Ag₂BaS₂(0001) grown on GeS(100); r²SCAN+rVV10 with HSE06 band edges; valence band offset of Ag₂BaS₂ with respect to GeS: -0.0587 eV; conduction band offset of Ag₂BaS₂ with respect to GeS: 0.239 eV
BaMg₂Bi₂(0001) grown on HfS₂(0001); r²SCAN+rVV10 with HSE06 band edges; valence band offset of BaMg₂Bi₂ with respect to HfS₂: 2.17 eV; conduction band offset of BaMg₂Bi₂ with respect to HfS₂: 0.893 eV
F-43m VFeSb(110) on Pca21 HfO2(110); r²SCAN+rVV10 with HSE06 band edges; valence band offset of VFeSb with respect to HfO₂: 3.54 eV; conduction band offset of VFeSb with respect to HfO₂: -1.06 eV
AlN(101̄0) grown on CaSO₄(001); r²SCAN+rVV10 with HSE06 band edges; valence band offset of AlN with respect to CaSO₄: 2.12 eV; conduction band offset of AlN with respect to CaSO₄: -0.457 eV
cubic HfO₂(111) grown on Ca₅P₃O₁₂F(0001); r²SCAN+rVV10 with HSE06 band edges; valence band offset of HfO₂ with respect to Ca₅P₃O₁₂F: 0.762 eV; conduction band offset of HfO₂ with respect to Ca₅P₃O₁₂F: -1.35 eV
HfS₂(0001) grown on La₄Ti₃O₁₂(0001); r²SCAN+rVV10 with HSE06 band edges; valence band offset of HfS₂ with respect to La₄Ti₃O₁₂: -0.396 eV; conduction band offset of HfS₂ with respect to La₄Ti₃O₁₂: -3.05 eV
V₂O₅(001) grown on Mg₂SiO₄(101); r²SCAN+rVV10 with HSE06 band edges; valence band offset of V₂O₅ with respect to Mg₂SiO₄: -1.63 eV; conduction band offset of V₂O₅ with respect to Mg₂SiO₄: -5.57 eV
I4/mmm Ba2ZnN2(001) on Fd-3m Ge(100); r²SCAN+rVV10 with HSE06 band edges; valence band offset of Ba₂ZnN₂ with respect to Ge: -1.08 eV; conduction band offset of Ba₂ZnN₂ with respect to Ge: -0.571 eV